DFT results

Crystal; Space group; System; Theory; Result; measured
MgAu5Ag2; C2/m, no. 12; -; r²SCAN; "lattice constant a 5.790 Å; lattice constant b 5.794 Å; lattice constant c 8.744 Å"; -
HgS; C2; -; rVV10; "lattice constant a 7.339 Å; lattice constant b 4.236 Å; lattice constant c 9.676 Å; density 7.706 g/cm³; mean distance to the nearest neighbour 2.432 Å; mean distance from Hg to its 2 nearest neighbours 2.432 Å"; HgS (cinnabar, P3121): density = 8.05 g/cm³ (single crystal)
SrScP; -; (100)-cut slab, ca. 10 Å thick, in the ordered crystal's own setting; PBEsol; "lattice constant a 4.157 Å; lattice constant b 9.429 Å; mean distance to the nearest neighbour 2.777 Å; height between the outermost atoms 8.748 Å"; -
pyrite-type RuO2; -; copper at the ruthenium position (Cu_Ru), on 1 of 8 sublattice sites; r²SCAN; "lattice constant a 4.837 Å; mean distance from the doped site to its 6 nearest neighbours 2.065 Å; change in volume per atom -0.124 %"; -